Simulation summary

An O atom (bonded to 3 Ga; 3.83 Å from the defect) at interstitial H (charge +1; as a hydroxyl; nearest metals Ga at 2.3 Å, Zn at 2.4 Å, Zn at 2.8 Å, Ga at 3.0 Å and Ga at 3.3 Å) in amorphous Ga-Zn oxide (Ga:Zn = 5:1) was studied in HSE06 on r2SCAN geometries (remark: such values missed their lab check; a learned potential made the glass), where its ¹⁷O QCC (C_Q) equals 6.10 MHz.

Within HSE06 on r2SCAN geometries, an O atom (bonded to 4 In; 2.71 Å from the defect) at interstitial H (charge -1; as a hydroxyl; nearest metals In at 2.3 Å, In at 2.6 Å, In at 2.7 Å, In at 2.9 Å and In at 3.0 Å) in amorphous In2O3 (remark: such values missed their lab check; a learned potential made the glass; metals trap two of the electrons, and in HSE06 such forms are almost never as stable as charge +1; includes a lasting rearrangement of the glass) is found to have a ¹⁷O QCC (C_Q) of -2.53 MHz.

Within DFT (r2SCAN), an O atom (bonded to 2 In and 2 Zn; 2.66 Å from the defect) at interstitial H (charge -1; as H on metal; nearest metals Zn at 1.8 Å, In at 2.0 Å, In at 2.1 Å, Zn at 2.9 Å and Zn at 2.9 Å) in non-crystalline In-Zn oxide of metal composition In:Zn = 1:2 (remark: such values missed their lab check; a learned potential made the glass; usually not the lowest form at this charge; includes a lasting rearrangement of the glass) is found to have a ¹⁷O QCC (C_Q) of 2.54 MHz and a quadrupolar asymmetry of 0.85.

Within HSE06 on r2SCAN geometries, an O atom (bonded to 1 In, 2 Ga and 1 Zn at 1.85 to 2.15 Å) in amorphous indium gallium zinc oxide with an atomic ratio of In:Ga:Zn = 3:2:1 (no defects, quench #4) (remark: such values missed their lab check; a learned potential made the glass) is found to have a ¹⁷O QCC (C_Q) of -3.24 MHz.

Within DFT (r2SCAN), an O atom (bonded to 1 In, 1 Ga and 1 Zn; to 1 In, 1 Ga and 2 Zn without the defect; 3.60 Å from the defect) at an O vacancy (charge +2; the missing O was bonded to 1 Ga and 3 Zn; nearest metals Zn at 1.7 Å, Zn at 2.4 Å, Ga at 2.4 Å, Zn at 3.0 Å and Ga at 3.3 Å) in amorphous indium gallium zinc oxide with an atomic ratio of In:Ga:Zn = 1:1:2 (remark: such values missed their lab check; a learned potential made the glass; includes a lasting rearrangement of the glass) is found to have a ¹⁷O QCC (C_Q) of 5.69 MHz and a quadrupolar asymmetry of 0.12.

Within HSE06 on r2SCAN geometries, an O atom (bonded to 2 In and 1 Ga; 2.93 Å from the defect) at an O vacancy holding one H (charge -1; as H on metal; the missing O was bonded to 2 In and 2 Ga; nearest metals In at 1.9 Å, Ga at 1.9 Å, Ga at 2.1 Å, In at 2.6 Å and Ga at 3.5 Å) in non-crystalline In-Ga oxide of metal composition In:Ga = 2:1 (remark: such values missed their lab check; a learned potential made the glass; metals trap two of the electrons, and in HSE06 such forms are almost never as stable as charge +1) is found to have a ¹⁷O QCC (C_Q) of 4.91 MHz.

An O atom (bonded to 1 In and 3 Zn; 2.84 Å from the defect) at interstitial H (charge -1; as a hydroxyl; nearest metals Zn at 2.5 Å, Zn at 2.6 Å, Zn at 2.6 Å, Zn at 2.7 Å and In at 2.7 Å) in non-crystalline In-Zn oxide of metal composition In:Zn = 1:5 was studied in HSE06 on r2SCAN geometries (remark: such values missed their lab check; a learned potential made the glass; it may ionize in a larger cell; metals trap two of the electrons, and in HSE06 such forms are almost never as stable as charge +1; includes a lasting rearrangement of the glass), where its ¹⁷O QCC (C_Q) equals 2.72 MHz.

An O atom (bonded to 1 In and 2 Ga; 3.04 Å from the defect) at interstitial H (charge +1; as a hydroxyl; nearest metals Ga at 2.5 Å, Ga at 2.6 Å, In at 2.8 Å, Ga at 2.8 Å and In at 2.9 Å) in non-crystalline In-Ga oxide of metal composition In:Ga = 1:5 was studied in HSE06 on r2SCAN geometries (remark: such values missed their lab check; a learned potential made the glass), where its ¹⁷O QCC (C_Q) equals 4.58 MHz.

An O atom (bonded to 2 In and 1 Ga; 3.01 Å from the defect) at an O vacancy holding one H (charge -1; as H on metal; the missing O was bonded to 1 In and 2 Ga; nearest metals Ga at 1.6 Å, In at 1.7 Å, Ga at 2.1 Å, Ga at 3.2 Å and Ga at 3.8 Å) in non-crystalline In-Ga oxide of metal composition In:Ga = 1:2 was studied in LAK on r2SCAN geometries (remark: such values missed their lab check; a learned potential made the glass; metals trap two of the electrons, and in HSE06 such forms are almost never as stable as charge +1), where its ¹⁷O QCC (C_Q) equals 5.15 MHz.

An O atom (bonded to 3 In; to 4 In without the defect; 1.37 Å from the defect) at interstitial H (charge -1; as a hydroxyl; nearest metals Zn at 2.4 Å, In at 2.6 Å, In at 2.6 Å, In at 2.7 Å and In at 2.9 Å) in amorphous In-Zn oxide (In:Zn = 5:1) was studied in LAK on r2SCAN geometries (remark: such values missed their lab check; a learned potential made the glass; metals trap two of the electrons, and in HSE06 such forms are almost never as stable as charge +1; includes a lasting rearrangement of the glass), where its ¹⁷O QCC (C_Q) equals 3.33 MHz.

Within HSE06 on r2SCAN geometries, an O atom (bonded to 4 Zn; 3.34 Å from the defect) at an O vacancy (charge +2; the missing O was bonded to 1 Ga and 3 Zn; nearest metals Zn at 1.8 Å, Zn at 2.1 Å, Zn at 2.3 Å, Ga at 2.5 Å and Zn at 3.2 Å) in non-crystalline Ga-Zn oxide of metal composition Ga:Zn = 1:5 (remark: such values missed their lab check; a learned potential made the glass) is found to have a ¹⁷O QCC (C_Q) of -1.73 MHz.

An O atom (bonded to 2 In and 2 Zn; 3.64 Å from the defect) (the higher in coupling of 2 such) at an O vacancy with one H 3.2 Å away (charge -1; as H on metal; the missing O was bonded to 1 In, 1 Ga and 1 Zn; the metals nearest to the vacant site are In at 1.7 Å, In at 2.0 Å, In at 2.3 Å, Zn at 2.3 Å and Zn at 3.7 Å) in amorphous indium gallium zinc oxide with an atomic ratio of In:Ga:Zn = 5:1:6 was studied in DFT (r2SCAN) (remark: such values missed their lab check; a learned potential made the glass; the structure isn't a minimum in HSE06; metals trap two of the electrons, and in HSE06 such forms are almost never as stable as charge +1), where its ¹⁷O QCC (C_Q) equals -3.23 MHz and its quadrupolar asymmetry equals 0.47.

Within HSE06 on r2SCAN geometries, an O atom (bonded to 2 In and 1 Ga; 2.76 Å from the defect) at an O vacancy holding two H (charge 0; as two H on metals; the missing O was bonded to 3 In and 1 Ga; nearest metals Ga at 1.9 Å, In at 2.3 Å, In at 2.4 Å, In at 2.8 Å and Zn at 3.3 Å) in amorphous InGaZnO4 of low density (5.53 g/cm³) (remark: such values missed their lab check; a learned potential made the glass; includes a lasting rearrangement of the glass; the sign means little, as η is near 1) is found to have a ¹⁷O QCC (C_Q) of 4.64 MHz.

Within LAK on r2SCAN geometries, an O atom (neighbours Ga at 1.87 Å (which has 4 O), Zn at 1.97 Å (4 O), Zn at 2.03 Å (4 O), Zn at 2.43 Å (5 O); 2.29 Å from the defect) at an O vacancy (charge +2; the missing O was bonded to 1 Ga and 2 Zn; nearest metals Zn at 2.0 Å, Ga at 2.0 Å, Zn at 2.2 Å, Ga at 3.2 Å and Zn at 3.2 Å) in non-crystalline Ga-Zn oxide of metal composition Ga:Zn = 1:2 (remark: such values missed their lab check; a learned potential made the glass; includes a lasting rearrangement of the glass) is found to have a ¹⁷O QCC (C_Q) of 3.99 MHz and a quadrupolar asymmetry of 0.80.

An O atom (bonded to 3 Ga; 3.53 Å from the defect) at an O vacancy (charge +2; the missing O was bonded to 2 Ga and 1 Zn; nearest metals Ga at 2.7 Å, Ga at 3.2 Å, Ga at 3.3 Å, Zn at 3.4 Å and Ga at 3.5 Å) in non-crystalline Ga-Zn oxide of metal composition Ga:Zn = 1:1 was studied in HSE06 on r2SCAN geometries (remark: such values missed their lab check; a learned potential made the glass; includes a lasting rearrangement of the glass), where its ¹⁷O QCC (C_Q) equals 5.39 MHz.

Within DFT (r2SCAN), an O atom (bonded to 2 In, 1 Ga and 1 Zn; 3.12 Å from the defect) at an O vacancy holding one H (charge +1; as H on metal; the missing O was bonded to 2 Ga and 1 Zn; nearest metals Ga at 1.7 Å, Zn at 2.2 Å, Ga at 2.9 Å, Ga at 3.0 Å and Zn at 3.3 Å) in amorphous indium gallium zinc oxide with an atomic ratio of In:Ga:Zn = 1:2:1 (remark: such values missed their lab check; a learned potential made the glass; includes a lasting rearrangement of the glass) is found to have a ¹⁷O QCC (C_Q) of 4.72 MHz and a quadrupolar asymmetry of 0.14.

Within DFT (r2SCAN), an O atom (bonded to 2 In and 2 Zn at 2.05 to 2.15 Å) in amorphous In-Zn oxide (In:Zn = 2:1) (defect-free, quenched sample 4) (remark: such values missed their lab check; a learned potential made the glass) is found to have a ¹⁷O QCC (C_Q) of -1.80 MHz and a quadrupolar asymmetry of 0.73.

Within HSE06 on r2SCAN geometries, an O atom (neighbours Zn at 2.05 Å (which has 4 O), Zn at 2.08 Å (4 O), In at 2.10 Å (5 O), In at 2.16 Å (4 O); 2.46 Å from the defect) at an O vacancy (charge +2; the missing O was bonded to 3 In and 1 Zn; nearest metals In at 2.5 Å, In at 2.6 Å, Zn at 2.7 Å, In at 2.9 Å and In at 3.4 Å) in amorphous indium gallium zinc oxide with an atomic ratio of In:Ga:Zn = 3:1:1 (remark: such values missed their lab check; a learned potential made the glass) is found to have a ¹⁷O QCC (C_Q) of 2.82 MHz and a quadrupolar asymmetry of 0.58.

Within HSE06 on r2SCAN geometries, an O atom (bonded to 2 In and 1 Ga at 1.87 to 2.51 Å) in amorphous indium gallium zinc oxide with an atomic ratio of In:Ga:Zn = 10:1:1 (no defects, quench #6) (remark: such values missed their lab check; a learned potential made the glass) is found to have a ¹⁷O QCC (C_Q) of 4.44 MHz.

Within LAK on r2SCAN geometries, an O atom (of a hydroxyl; neighbours Ga at 1.89 Å (which has 5 O), Ga at 1.99 Å (4 O); H at 0.987 Å; 0.99 Å from the defect) at interstitial H (charge -1; as a hydroxyl; nearest metals Ga at 2.4 Å, Ga at 2.5 Å, Ga at 2.7 Å, Ga at 2.7 Å and Ga at 2.8 Å) in glassy Ga2O3 (remark: such values missed their lab check; a learned potential made the glass; metals trap two of the electrons; the sign means little, as η is near 1) is found to have a ¹⁷O QCC (C_Q) of -5.30 MHz and a quadrupolar asymmetry of 0.78.

Within HSE06 on r2SCAN geometries, an O atom (bonded to 3 In and 1 Zn at 2.02 to 2.28 Å) in amorphous indium gallium zinc oxide with an atomic ratio of In:Ga:Zn = 4:1:1 (no defects, quench #6) (remark: such values missed their lab check; a learned potential made the glass) is found to have a ¹⁷O QCC (C_Q) of 2.95 MHz.

An O atom (bonded to 1 In and 2 Ga at 1.84 to 2.23 Å) in amorphous indium gallium zinc oxide with an atomic ratio of In:Ga:Zn = 2:3:1 (no defects, quench #5) was studied in HSE06 on r2SCAN geometries (remark: such values missed their lab check; a learned potential made the glass), where its ¹⁷O QCC (C_Q) equals 6.17 MHz.

Within HSE06 on r2SCAN geometries, an O atom (bonded to 2 Ga and 1 Zn; 3.85 Å from the defect) at interstitial H (charge +1; as a hydroxyl; nearest metals Ga at 2.3 Å, Zn at 2.4 Å, Ga at 2.5 Å, Ga at 2.5 Å and Zn at 2.6 Å) in non-crystalline Ga-Zn oxide of metal composition Ga:Zn = 2:1 (remark: such values missed their lab check; a learned potential made the glass) is found to have a ¹⁷O QCC (C_Q) of 6.09 MHz.

Within LAK on r2SCAN geometries, an O atom (bonded to 4 Zn; 3.84 Å from the defect) at an O vacancy with one H 2.4 Å away (charge -1; as H on metal; the missing O was bonded to 1 In and 3 Zn; the metals nearest to the vacant site are In at 1.7 Å, Zn at 1.8 Å, Zn at 2.0 Å, Zn at 2.3 Å and In at 3.3 Å) in non-crystalline In-Zn oxide of metal composition In:Zn = 1:3 (remark: such values missed their lab check; a learned potential made the glass; it may ionize in a larger cell; metals trap two of the electrons, and in HSE06 such forms are almost never as stable as charge +1) is found to have a ¹⁷O QCC (C_Q) of 3.48 MHz.